First-principles data

lanthanum gallium telluride (La3GaTe6) [No. 36] was studied in Boltzmann equation in r²SCAN+rVV10, where its r2SCAN BTE coherent share of κ_lat at 300 K equals 7.65 %, its ratio of κL in the most conductive direction to that in the least conductive at 300 K (Boltzmann transport, r²SCAN) equals 1.21, its smallest eigenvalue of the κL tensor at 300 K (r2SCAN-BTE) equals 1.34 W m-1 K-1, its mean relative phonon linewidth at 300 K (BTE, r2SCAN) equals 1.37 % and its mean κ_lat at T = 300 K obtained by solving the phonon Boltzmann equation with r2SCAN force constants equals 1.47 W m-1 K-1.

yttrium hafnium nitride (YHfN2) [No. 166] was studied in DFT (r2SCAN), where its density equals 9.55 g cm⁻³, its ΔE vs. competing phases equals -18 meV atom⁻¹ and its density of states at the Fermi level equals 0.21 per eV per atom.

cristobalite-type BAsO4 (temperature: 300) was studied in Boltzmann equation in the hybrid HSE06, where its average lattice thermal conductivity at 300 K from the Boltzmann transport equation (HSE06) equals 40.28 W m-1 K-1, its lowest principal lattice thermal conductivity (LTC) at 300 K from an HSE06 phonon BTE calculation equals 33.91 W m-1 K-1, its ratio of maximum to minimum directional lattice thermal conductivity at 300 K from the Boltzmann transport equation with HSE06 equals 1.28, its average fractional linewidth Γ/ω at T = 300 K from the HSE06 phonon BTE equals 0.78 % and its proportion of lattice thermal conductivity due to interband phonon tunnelling at 300 K (Boltzmann transport, HSE06) equals 0.29 %.

Gd2H4S [No. 166] (temperature: 300) was studied in Boltzmann equation in PET-OMat, on a structure that the potential relaxed and DFT didn't (remark: without scattering by spins), where its average κL at 300 K (MLIP, BTE) equals 14.70 W m-1 K-1, its κph at 300 K along the most thermally conductive direction, from the BTE using a machine learning potential (MLP) equals 15.84 W m-1 K-1, its lattice thermal conductivity along the least conductive direction at 300 K (BTE, machine-learned potential) equals 12.41 W m-1 K-1, its lattice thermal conductivity anisotropy ratio κ_max/κ_min at 300 K (BTE, machine-learned potential) equals 1.28, its mean lattice contribution to the thermal conductivity at 300 K with all elements monoisotopic (Boltzmann equation, machine-learnt potential) equals 15.38 W m-1 K-1 and its MLIP lattice thermal conductivity in the a direction at 300 K from the phonon BTE equals 15.84 W m-1 K-1.

Within DFT (r2SCAN), zinc beryllium sulfide (Zn4BeS5) [No. 82] is found to have a high-frequency dielectric constant ε∞ (r2SCAN) of 5.34.

erbium copper germanide (Er3Cu4Ge4) [No. 71] was studied in DFT (r2SCAN), where its γ_min for Γ-point modes with ω > 50 cm⁻¹ equals 1.27, its mode Grüneisen parameter of the highest-frequency zone-center phonon equals 1.54, its pressure coefficient of the highest zone-center phonon frequency equals 3.31 cm⁻¹ per GPa, its highest zone-centre vibrational wavenumber excluding the longitudinal-optical (LO) shift equals 240 cm^-1, its pressure slope dν/dP of the highest-wavenumber Raman band equals 3.31 cm⁻¹ per GPa and its bulk modulus under hydrostatic pressure equals 111 GPa.

Within DFT (r2SCAN), orthorhombic perovskite YScO3 is found to have a r2SCAN phonon thermal conductivity in the a direction at 300 K from Boltzmann transport theory of 3.80 W m-1 K-1, a lattice thermal conductivity along the b axis at 300 K (BTE, r2SCAN) of 3.66 W m-1 K-1, a κL,c(300 K) from DFT (r2SCAN) + phonon BTE of 3.64 W m-1 K-1, a Λ50 at 300 K (phonon BTE, r2SCAN) of 32.4 nm, a direction-averaged phonon thermal conductivity of the isotopically pure crystal at 300 K from the Boltzmann transport equation with r2SCAN of 3.71 W m-1 K-1 and a fractional four-phonon contribution to the inverse lifetime of heat-carrying phonons at 300 K from Boltzmann transport theory at the r2SCAN level of 13.5 %. When YScO3 (cubic sesquioxide, Ia-3) is measured, the thermal conductivity is 4.1 W/(m K) (single crystal, undoped).

Within r²SCAN+rVV10, lanthanum aluminum silicide (La3AlSi2) [No. 63] is found to have a bulk modulus K of 62 GPa.

Within vdW-DF3-opt2, SrRhBe [P4/nmm] is found to have a total magnetic moment per atom of 0.00 μB per atom.

Zn8TeSe7 [No. 216] was studied in AMSET without the carriers' screening of phonons (r²SCAN's bands fitted to HSE06's, with spin-orbit coupling), where its electron mobility at 600 K (AMSET) equals 154 cm² V⁻¹ s⁻¹, its maximum n-type power factor at 600 K (AMSET) equals 4.4 μW/(cm K²), its S (AMSET, ne = 10¹⁹ cm⁻³, T = 600 K) equals -155 uV/K, its maximum n-type thermoelectric figure of merit at 600 K for an assumed κL equals 0.22, its second-best-axis μn at 600 K computed with AMSET equals 154 cm² V⁻¹ s⁻¹ and its electron POP scattering rate at 600 K (undoped crystal) equals 74.1 per ps.

Within hybrid DFT (HSE06), Cu2ZnGeTe2S2 [No. 5] is found to have a lattice thermal conductivity κa at 300 K (Boltzmann transport, HSE06 hybrid functional) of 5.29 W m-1 K-1, a lattice thermal conductivity along the b axis at 300 K from the Boltzmann transport equation with HSE06 of 5.47 W m-1 K-1, a κL along c at 300 K (HSE06, phonon BTE) of 5.49 W m-1 K-1, a Λ50 at 300 K (phonon BTE, HSE06) of 104.3 nm, an orientation-averaged phonon thermal conductivity at 300 K excluding phonon-isotope scattering (BTE with the HSE06 hybrid functional) of 5.42 W m-1 K-1 and a HSE06-BTE ratio of four-phonon to total scattering for heat-conducting modes at T = 300 K of 11.7 %.

aluminum vanadium oxide (AlVO4) [No. 2] was studied in r²SCAN+U, where its density equals 3.33 g cm⁻³ and its ΔE vs. competing phases equals -32 meV atom⁻¹.

Al2SiTe [I-42d] was studied in r²SCAN+rVV10, where its calculated Kane energy at the minimum direct band gap equals 0.00 eV.

Zr4Cd2O [C2/m] was studied in r²SCAN, for the best-conducting or the mean polarisation, where its Epl of the lowest plasmon mode (best-conducting or average polarization) equals 14.87 eV.

lithium copper selenide (LiCu2Se2) [No. 164] was studied in DFT (r2SCAN), where its r2SCAN electron-phonon resistivity at 300 K in the lowest-resistivity direction equals 43.97 μΩ cm.

Within DFT (r2SCAN), a (201) slab of titanium tantalum carbide (Ti3Ta2C4) [No. 12] is found to have a specific surface energy of 2.39 J/m².